| Compound | Symmetry | System | Theory | Remark | Reduction of the lattice thermal conductivity at 300 K [%] | Added thermal resistivity at 300 K [m K/kW] |
|---|---|---|---|---|---|---|
| wurtzite aluminium nitride | P63mc | phosphorus-for-nitrogen substitution (PN), defect charge +1, spin moment 1 μB, n_def = 1×10²⁰ cm⁻³, scattering by free carriers excluded, direction-averaged | PBEsol (partly with r²SCAN force constants) + T-matrix and Boltzmann transport | the same calculation in r2SCAN missed its lab check on dopants that give free carriers; the defect's scattering is probably a little low; leaves out scattering by the defect's spin or reorientation; sensitive to a small gap between the defect's levels | 70 | 7.6 |
| zinc-blende GeSi | - | fluorine interstitial (F_i), ordered structure, -1 charge state, defect concentration 1×10²⁰ cm⁻³, electron-phonon scattering neglected | r²SCAN + T-matrix and Boltzmann transport | this method missed its lab check on dopants that give free carriers; the real, disordered material conducts heat much less well | 32 | 3.7 |